{"formula": "HCl(ads) → Cl(ads) + H(ads) on NbSi₂(10-12) (Si termination) with 5.2 Cl nm⁻² preadsorbed", "case": "A = 1.53 nm²", "xc": "RPBE//rev-vdW-DF2", "remark": "not checked against measurements", "reaction energy E_rxn, non-interacting separate adsorbates [eV]": -1.02}
{"formula": "clean Si(001)-2x1", "case": "reaction C (second layer) + Si (top layer) → C (top layer) + Si (second layer) (direct exchange between the top two layers; the two bonded atoms swap places directly, with no adatom or vacancy to help), surface supercell of 2.36 nm²", "xc": "r²SCAN+rVV10", "remark": "not checked against measurements; a bare dimer is flat rather than buckled in some state; the reference surface relaxed to a lower form", "reaction energy ΔE [eV]": -0.46, "reaction energy for forming the product at the most favourable site found [eV]": -0.55}
{"formula": "a-Ta₂O₅ surface, OH coverage 4.7 nm⁻²", "case": "reaction O-H* + O-Ti(OiPr)3* → (O)2Ti(OiPr)2* + iPrOH (later ligand exchange; following O-H* + Ti(OiPr)4 → O-Ti(OiPr)3* + iPrOH; the grafted Ti is bonded to two O and one OH of the surface), surface supercell of 1.27 nm²", "xc": "rev-vdW-DF2//r²SCAN+rVV10", "remark": "not checked against measurements; one patch of a glass that a learned potential made; the initial surface has a lower form", "reaction energy with products at infinite separation [eV]": 1.58, "reaction energy to separated products at the most favourable site found [eV]": 0.73, "surface reaction energy excluding product desorption [eV]": -0.09}
{"formula": "RuAl(110) with 1.0 Cl per nm² on its terrace", "case": "etch step *Ru + *Cl → RuCl(g) (the Ru is an adatom, and takes Cl from the terrace), cell area 1.00 nm²", "xc": "rev-vdW-DF2//r²SCAN+rVV10", "remark": "not checked against measurements; its electronic state is in doubt; r2SCAN+rVV10's magnetism here may be an artefact", "reaction energy excluding product desorption [eV]": -0.29}
{"formula": "fluorinated α-Al₂O₃ (0001) surface with an F coverage of 15.3 nm⁻²", "case": "ligand transfer F* + TaCl5 → Cl* + TaFCl4, which hands Cl to a top Al atom (originally bonded to 3 O and 3 F), cell area 1.37 nm²", "xc": "r²SCAN+rVV10", "remark": "not checked against measurements; a surface atom is also pulled from its site; the product has a lower form", "ΔE_rxn (separated reactants → separated products) [eV]": 2.56, "desorption energy of the product molecule [eV]": 0.78}
{"formula": "low-cristobalite SiO₂(101) carrying 4.9 single (Q³) SiOH groups per 100 Å²", "case": "reaction O-H* + O-Ta(NMe2)4* → (O)2Ta(NMe2)3* + HNMe2 (later ligand exchange; following O-H* + Ta(NMe2)5 → O-Ta(NMe2)4* + HNMe2; the grafted Ta is bonded to one O of the surface), simulation cell of area 1.63 nm²", "xc": "r²SCAN+rVV10", "remark": "not checked against measurements", "reaction energy ΔE with the products at infinite separation [eV]": -0.23, "reaction energy to the infinitely separated products, at the most favorable site found [eV]": -0.31, "surface reaction energy before desorption of the gaseous product [eV]": -0.78, "desorption energy of the gaseous byproduct [eV]": 0.55}
{"formula": "dissociation of adsorbed CH₃CH₂I into C₂H₅* and I* on Ru(0001) bearing 2.9 trimethylenemethane per nm²", "case": "1.02 nm² cell, tmm: trimethylenemethane", "xc": "RPBE//rev-vdW-DF2", "remark": "not checked against measurements", "reaction energy E_rxn, non-interacting separate adsorbates [eV]": 0.43}
{"formula": "hydrogen loss from adsorbed CH₃C (CH₃C* → CH₂C* + H*) on the Ni/Si-terminated NiSi(010) slab with bulk axes b < a < c", "xc": "optB88-vdW//rev-vdW-DF2", "remark": "not checked against measurements", "reaction energy E_rxn, non-interacting separate adsorbates [eV]": -0.16}
{"formula": "the reaction SiBr2N(CH3)2* → N(CH3)2* + SiBr2* on Si-terminated Mo5Si3(110)", "xc": "RPBE//rev-vdW-DF2", "remark": "not checked against measurements", "reaction energy E_rxn, non-interacting separate adsorbates [eV]": -0.68}
{"formula": "the reaction Ni(iPr-amd)* + H* → Ni* + HiPr-amd* on Al-terminated NiAl(100)", "case": "HiPr-amd: N,N'-diisopropylacetamidine, iPr-amd: N,N'-diisopropylacetamidinate", "xc": "r²SCAN+rVV10//rev-vdW-DF2", "remark": "this method puts whole depositions too far uphill", "reaction energy E_rxn, non-interacting separate adsorbates [eV]": 0.32}
{"formula": "SiH₂Cl₂* → SiH₂Cl* + Cl* on δ-Ni₂Si(100) (b < a < c), Ni-terminated, 13.4 Si nm⁻² precoverage", "case": "A = 1.05 nm²", "xc": "RPBE//rev-vdW-DF2", "remark": "not checked against measurements; the surface itself rearranges", "reaction energy E_rxn, non-interacting separate adsorbates [eV]": -1.33}
{"formula": "Br-terminated Ge(100)-(2×1), one Br per dimer atom", "case": "etch step (*Ge)2(*GeBr)GeBr + Br(g) → Ge-Br-Ge, with the radical bridging the two atoms whose bond has parted (Br• breaking the Ge-Ge dimer bond), cell area 1.28 nm²", "xc": "r²SCAN+rVV10", "remark": "not checked against measurements; without the halogen atom's spin-orbit coupling", "reaction energy referenced to the separated reactants [eV]": -0.91}
{"formula": "the reaction HI* + F* → HF* + I* on Mo(110) precovered with 10.7 F per nm²", "case": "1.12 nm² cell", "xc": "optB88-vdW//rev-vdW-DF2", "remark": "not checked against measurements; an adsorbed state may be short-lived; the layer rearranges into a higher form than its reference, and a lower one may exist; the layer has a lower arrangement that the search missed", "reaction energy E_rxn, non-interacting separate adsorbates [eV]": -0.94}
{"formula": "glassy InGaZnO₄", "case": "reaction Zn-O + HCl → Zn-Cl + H-O of one molecule with one Zn-O bond, average of 3 typical bonds", "xc": "r²SCAN+rVV10", "remark": "this method missed its lab check on reaction energies; a learned potential made the glass; the search is unsure in glasses with a metal; many such bonds gave no path; at some sites the attacked bond doesn't fully break; at some sites it includes a lasting rearrangement of the glass", "ΔrE relative to the infinitely separated molecule and glass, negative if exoergic [eV]": 0.64}
{"formula": "reaction Cu(CH3CH(CH2)CH3)* → Cu(CH3C(CH2)CH3)* + H* on Al/Cu-terminated θ-CuAl2(101)", "xc": "optB88-vdW//rev-vdW-DF2", "remark": "this method puts whole depositions too far uphill; a bond is so stretched that an adsorbate may be little more than its pieces", "reaction energy E_rxn, non-interacting separate adsorbates [eV]": 0.13}
{"formula": "glassy La₂Si₂O₇", "case": "reaction Si-O + HF → Si-F + H-O of one molecule with one Si-O bond, single reaction site chosen for low E_product, 1.64 Å bond, first shell of attacked Si: 4 O, of leaving O: 1 Si and 2 La, θ at O = 96° and 108° relative to the bond", "xc": "r²SCAN on r²SCAN+rVV10 geometries", "remark": "the same calculation in r2SCAN+rVV10 missed its lab check on reaction energies; a learned potential made the glass; other bonds change too; the search is unsure in glasses with a metal", "ΔrE relative to the infinitely separated molecule and glass, negative if exoergic [eV]": -1.17}
{"formula": "hydroxylated monoclinic HfO2(-111), with 2.3 terminal OH and 2.3 bridging OH per nm²", "case": "reaction O-H* + BBr3 → O-BBr2* + HBr (first ligand exchange), 1.31 nm² cell", "xc": "HSE06-D3(BJ)//r²SCAN+rVV10", "remark": "not checked against measurements", "ΔE_rxn (separated reactants → separated products) [eV]": -1.12, "reaction energy from separated reactants to separated products at the most favorable site found [eV]": -2.74}
{"formula": "splitting of surface-bound NiCl into adsorbed nickel and chlorine atoms on Al-terminated Ni₂Al₃(10-11)", "xc": "r²SCAN+rVV10//rev-vdW-DF2", "remark": "this method puts whole depositions too far uphill", "reaction energy E_rxn, non-interacting separate adsorbates [eV]": 0.29}
{"formula": "β-Si₃N₄(0001) (NH₂: 6.0/nm², NH: 6.0/nm²)", "case": "reaction N-SiH2(NHtBu)* + N → N-SiH(NHtBu)* + NH (hydrogen abstraction by a radical; following N-H* + SiH2(NHtBu)2 → N-SiH2(NHtBu)* + tBuNH2; the grafted Si is bonded to one NH of the surface), simulation cell of area 1.50 nm²", "xc": "rev-vdW-DF2//r²SCAN+rVV10", "remark": "not checked against measurements", "ΔE_rxn (separated reactants → separated products) [eV]": 0.24, "reaction energy from separated reactants to separated products at the most favorable site found [eV]": 0.14, "reaction energy ΔE from non-interacting reactants to adsorbed products, desorption not included [eV]": -0.04, "desorption energy of the gaseous byproduct [eV]": 0.28}
{"formula": "diamond(111), with one H on each top C atom", "case": "etch step (*C)3CH + NF2(g) → (*C)3C• + NHF2(g) (NF2• taking H), 0.88 nm² cell", "xc": "HSE06-D3(BJ)//r²SCAN+rVV10 with a CCSD(T) cluster correction", "remark": "not checked against measurements", "ΔE (separated reactants → separated products) [eV]": 1.17, "adsorbed product complex energy with respect to the isolated reactants [eV]": 0.83, "desorption energy E_des of the volatile product [eV]": 0.33}
{"formula": "the reaction HCHO* → CH2* + O* on Co/Si-terminated CoSi2(110)", "xc": "optB88-vdW//rev-vdW-DF2", "remark": "not checked against measurements", "reaction energy E_rxn, non-interacting separate adsorbates [eV]": -1.32}
{"formula": "Si(110), with one H on each top Si atom", "case": "etch step (*Si)(*SiH)2SiH + F2(g) → (*Si)(*SiH)2SiF + HF(g) (F2 replacing H), 1.25 nm² cell", "xc": "HSE06-D3(BJ)//r²SCAN+rVV10 with a ωB97M-V cluster correction", "remark": "not checked against measurements", "ΔE (separated reactants → separated products) [eV]": -6.73}
{"formula": "loss of adsorbed cyclo[CH₂CH₂CHCHCH₂CHCHCH] from adsorbed Ir(cyclo[CH₂CH₂CHCHCH₂CHCHCH])(EtCp), leaving adsorbed Ir(EtCp), on Ir(100)", "xc": "r²SCAN+rVV10//rev-vdW-DF2", "remark": "this method puts whole depositions too far uphill; an adsorbate's ring lies on the surface, and has nearly left its metal", "reaction energy E_rxn, non-interacting separate adsorbates [eV]": -1.18}
{"formula": "reaction SiHCl₃* → SiHCl₂* + Cl* on Si-terminated IrSi(011) (axes b < a < c) precovered with 5.1 F per nm²", "case": "A = 1.57 nm²", "xc": "optB88-vdW//rev-vdW-DF2", "remark": "not checked against measurements", "reaction energy E_rxn, non-interacting separate adsorbates [eV]": -0.54}
{"formula": "elementary step CF₂C(O)CHC(CF₃)O* → CF₃C(O)CHC(CF)O* + F* on the Al/Cu-terminated η2-CuAl(001) surface, with cell axes ordered b < c < a", "xc": "rev-vdW-DF2", "remark": "not checked against measurements", "reaction energy E_rxn, non-interacting separate adsorbates [eV]": -1.80}
{"formula": "reaction TiCpCl3* + SiH3* → TiCpCl2* + SiH3Cl* on Si-terminated C49-TiSi2(021) (axes a < c < b)", "xc": "optB88-vdW//rev-vdW-DF2", "remark": "this method puts whole depositions too far uphill; an adsorbed state has a lower form, perhaps behind a barrier; the surface itself rearranges", "reaction energy E_rxn, non-interacting separate adsorbates [eV]": -0.65}
{"formula": "the reaction Ta(Cp)* → Ta(cyclo[CCHCHCHCH])* + H* on Si-terminated TaSi2(10-12) precovered with 11.8 Si per nm²", "case": "1.53 nm² cell", "xc": "optB88-vdW//rev-vdW-DF2", "remark": "this method puts whole depositions too far uphill", "reaction energy E_rxn, non-interacting separate adsorbates [eV]": 0.22}
{"formula": "the reaction Hf(CpH)Cl* → Hf(CpH)* + Cl* on Hf/N-terminated HfN(100)", "xc": "r²SCAN+rVV10//rev-vdW-DF2", "remark": "this method puts whole depositions too far uphill", "reaction energy E_rxn, non-interacting separate adsorbates [eV]": 0.57}
{"formula": "InP (110) surface, otherwise clean", "case": "reaction H2(g) + Cl* → H* + HCl(g) (exchange with a surface group; the molecule's H atom bonds to the surface group's Cl atom, and the rest of the molecule stays on the surface) at a surface In atom, H* on an P next to the site, 1.47 nm² cell", "xc": "r²SCAN+rVV10", "remark": "not checked against measurements", "ΔE_rxn from the separated reactants to the separated products [eV]": 1.25}
{"formula": "dissociation of adsorbed Al(CH₃)ClI into adsorbed AlClI and CH₃ on the Al-terminated (110) surface of D0₂₃ ZrAl₃", "xc": "optB88-vdW//rev-vdW-DF2", "remark": "this method puts whole depositions too far uphill", "reaction energy E_rxn, non-interacting separate adsorbates [eV]": 0.22}
{"formula": "the reaction CH3NH* → CH3N* + H* on Mo/Si-terminated tetragonal MoSi2(110)", "xc": "rev-vdW-DF2", "remark": "not checked against measurements", "reaction energy E_rxn, non-interacting separate adsorbates [eV]": -0.40}
{"formula": "reaction Rh(MeCp)(chd)* + H* → Rh(chd)* + MeCpH* on Rh(211)", "case": "MeCpH: 1-methylcyclopentadiene, chd: 1,3-cyclohexadiene", "xc": "rev-vdW-DF2", "remark": "this method puts whole depositions too far uphill; an adsorbate's ring lies on the surface, and has nearly left its metal", "reaction energy E_rxn, non-interacting separate adsorbates [eV]": -1.71}